First-principles data

r2SCAN+U+rVV10 predicts that CuKRbCl$_4$ (P2$_1$/m, #11) has a NN Cu–Cl separation of 2.20 Å, a NN K–Cl separation of 3.08 Å and a NN Rb–Cl separation of 3.26 Å.
r2SCAN predicts that RhTiAs (P$\bar{6}$2m, #189) has an interband ε$_2$ at 0.5 eV of 60, an interband ε$_2$ at 0.75 eV of 49, an interband ε$_2$ at 1 eV of 36, an interband ε$_2$ at 1.25 eV of 32, an interband ε$_2$ at 1.5 eV of 30 and an interband ε$_2$ at 2 eV of 20.
HSE06 predicts that CoZnCa$_3$O$_6$ (C2/c, #15) has a computed lowest direct bandgap of 2.90 eV.
r2SCAN+rVV10 predicts that AlGeTe (R$\bar{3}$m, #166) has an electron effective mass m* of 0.10 mₑ.